Calculated properties

* MgZrNi2 (Fm-3m, cubic), +0.75% shear, axes [001] and [110]: vdW-DF2 density of states within about 0.2 eV of the Fermi level 0.743 states/eV per atom, mean Fermi velocity 4.398 10⁵ m/s, energy relative to the unstrained cell 0.184 meV/atom, shear stress 0.456 GPa
* CaAg2In (Fm-3m, cubic), lattice parameters set to YAg2In values: DFT-PBEsol density of states within about 0.2 eV of the Fermi level 0.424 states/eV per atom, Drude plasma energy (mean over directions) 6.306 eV, resistivity times mean free path, ρλ (mean over directions) 11.21 10⁻¹⁶ Ω m²